DFT results

Compound; Case; Functional; Remark; ¹¹⁵In C_Q [MHz]
amorphous phase of InGaZnO4 (270 K/ps quench); "In atom (bonded to 6 O; 3.64 Å from the defect) at an O vacancy holding one H (charge +1; as H on metal; the missing O was bonded to 1 In and 2 Zn; nearest metals Zn at 1.8 Å, In at 2.2 Å, Zn at 2.3 Å, In at 2.8 Å and Ga at 3.1 Å)"; LAK on r2SCAN geometries; "such values missed their lab check, which had only other elements; a learned potential made the glass; includes a lasting rearrangement of the glass; the sign means little, as η is near 1"; -171